Q: What does TASK give for a near-interface Si vacancy at nitrided SiO2 on the polar faces of 4H-SiC (5.8 Å into the 4H-SiC from interface 1, the Si face, (0001), of 4H-SiC against nitrided SiO2, at a site bonded to 4 C) (remark: one site in one model; the same calculation in HSE06 missed its lab check)?
A: The Hubbard U of the defect level, U_eff, with q = -2 as the middle charge state is 0.90 eV.